{"formula": "SnSe2 (tin diselenide)", "case": "two-dimensional crystal, two layers, parallel, Se over Sn", "xc": "HSE06@PBE", "E_vac − E_CBM [eV]": 5.3}